Computed values

NbGaPd₂ [F222]
functional: r2SCAN meta-GGA
volume: 15.4 Å³ per atom

Nb₂CN [I4₁/amd]
functional: r2SCAN meta-GGA
ρ: 7.973 g/cc
nearest-neighbor distance averaged over all atoms: 2.177 angstrom
unit cell dimension a: 4.446 angstrom
lattice parameter c: 8.927 angstrom
⟨d⟩ from the Nb site to its 6 NNs: 2.227 angstrom